Computed values

Calculations on Ta2HfTe6 in No. 12 with rVV10 (remark: without LO-TO splitting) yield a highest-frequency Γ mode without LO–TO splitting of 194 cm⁻¹.
With MACE-MPA-0 (machine-learned potential), we obtain for neutral As_In in Al4GaInAs6 in No. 156 (48-atom cell, from the pure elements) a formation enthalpy of 1.07 eV.